Computed values

| compound | space group | system | functional | remark | result |
|---|---|---|---|---|---|
| Ba2CoB2O6 | C2/m | (100) surface, 12.5 Å film | PBEsol+DMFT | not the ground state | long-time d-shell moment in the paramagnet (maximum over sites) 2.907 μB; max. instantaneous d moment 2.924 μB |
| rock-salt SnTe | Fm3̄m | cobalt at the tin position, 1 in 16 | PBEsol+DMFT | - | long-time d-shell moment in the paramagnet (maximum over sites) 2.913 μB; max. instantaneous d moment 2.942 μB |
| Ti₈CN₄ | R3̄m | neutral argon at an interstitial site, 26-atom cell | PBEsol+DMFT | - | long-time d-shell moment in the paramagnet (maximum over sites) 0.166 μB; max. instantaneous d moment 1.579 μB |
| ZrVS4 | Pc | (010) surface, 18.1 Å film | PBEsol+DMFT | - | long-time d-shell moment in the paramagnet (maximum over sites) 1.913 μB; max. instantaneous d moment 2.362 μB |
| double perovskite CoPb₂TeO₆ | C2/m | - | PBEsol+DMFT | - | long-time d-shell moment in the paramagnet (maximum over sites) 2.859 μB; max. instantaneous d moment 2.887 μB |
| Cu6BiO8 | Fm-3m | neutral Cu vacancy, 30-atom cell | PBEsol+DMFT | - | long-time d-shell moment in the paramagnet (maximum over sites) 0.802 μB; max. instantaneous d moment 0.938 μB |
| C15 V₂Ta | - | magnesium at the vanadium position, 1 in 16 | PBEsol+DMFT | - | long-time d-shell moment in the paramagnet (maximum over sites) 0.203 μB; max. instantaneous d moment 1.893 μB |
| A15 Mo3Pt | Pm-3n | Ni substituting for Mo, 1 in 24 | PBEsol+DMFT | - | long-time d-shell moment in the paramagnet (maximum over sites) 0.149 μB; max. instantaneous d moment 1.796 μB |
| Co₃IrRu | Imm2 | - | PBEsol+DMFT | - | long-time d-shell moment in the paramagnet (maximum over sites) 0.422 μB; max. instantaneous d moment 1.564 μB; quasiparticle mass enhancement 1/Z 1.585 |
| Ga₄Co₅Mn | P4/mmm | (110) face, 4.0 Å film | PBEsol+DMFT | - | long-time d-shell moment in the paramagnet (maximum over sites) 3.663 μB; max. instantaneous d moment 3.806 μB |
| Ni6AgBi | P4/mmm | - | PBEsol+DMFT | - | long-time d-shell moment in the paramagnet (maximum over sites) 0.240 μB; max. instantaneous d moment 0.998 μB; quasiparticle mass enhancement 1/Z 2.059 |
| Fe₂LuSi₂ | I4/mmm | - | PBEsol+DMFT | - | long-time d-shell moment in the paramagnet (maximum over sites) 0.360 μB; max. instantaneous d moment 1.698 μB; quasiparticle mass enhancement 1/Z 1.435 |
| AuPt₉V₂ | P4/mmm | cobalt at the platinum position (site 4 of 4), 1 in 18 | PBEsol+DMFT | - | long-time d-shell moment in the paramagnet (maximum over sites) 1.308 μB; max. instantaneous d moment 1.973 μB |
| ordered AlTa₀.₅Nb₀.₅O₄ | Cm | neutral helium at an interstitial site, 36-atom cell | PBEsol+DMFT | - | long-time d-shell moment in the paramagnet (maximum over sites) 0.030 μB; max. instantaneous d moment 1.372 μB |
| awaruite (FeNi₃) | - | hafnium at the iron position, 1 in 8 | PBEsol+DMFT | - | long-time d-shell moment in the paramagnet (maximum over sites) 2.620 μB; max. instantaneous d moment 2.812 μB |
| CrW₃ | Fm3̄m | - | PBEsol+DMFT | - | long-time d-shell moment in the paramagnet (maximum over sites) 0.170 μB; max. instantaneous d moment 1.899 μB; quasiparticle mass enhancement 1/Z 1.117 |
| Mn₂Sc₂O₇ | Fd3̄m | - | PBEsol+DMFT | - | long-time d-shell moment in the paramagnet (maximum over sites) 2.961 μB; max. instantaneous d moment 3.163 μB |
| InRh₂Zr₂ | P4/mbm | neutral indium antisite on the rhodium site, 30-atom cell | PBEsol+DMFT | - | long-time d-shell moment in the paramagnet (maximum over sites) 0.038 μB; max. instantaneous d moment 1.216 μB |
| Cu₂Ge₃O₈ | C2/m | (100) face, 4.8 Å film | PBEsol+DMFT | not the ground state | long-time d-shell moment in the paramagnet (maximum over sites) 0.937 μB; max. instantaneous d moment 0.979 μB |
| Cr₂La₂CSi₂ | I4/mmm | antimony at the silicon position, 25% Sb | PBEsol+DMFT | - | long-time d-shell moment in the paramagnet (maximum over sites) 0.703 μB; max. instantaneous d moment 2.054 μB |
| cubic NbBaO₃ | - | zirconium at the niobium position, 1 in 8 | PBEsol+DMFT | - | long-time d-shell moment in the paramagnet (maximum over sites) 0.260 μB; max. instantaneous d moment 1.509 μB |
| InRuLa | P6̄2m | (101̄0) face, 12.9 Å film | PBEsol+DMFT | - | long-time d-shell moment in the paramagnet (maximum over sites) 0.106 μB; max. instantaneous d moment 1.506 μB; quasiparticle mass enhancement 1/Z 1.101 |
| infinite-layer CuSrO₂ | P4/mmm | gallium at the copper position, 1 in 8 | PBEsol+DMFT | - | long-time d-shell moment in the paramagnet (maximum over sites) 0.579 μB; max. instantaneous d moment 0.923 μB |
| NiCo₃Ir | Cm | - | PBEsol+DMFT | - | long-time d-shell moment in the paramagnet (maximum over sites) 1.022 μB; max. instantaneous d moment 1.691 μB; quasiparticle mass enhancement 1/Z 2.344 |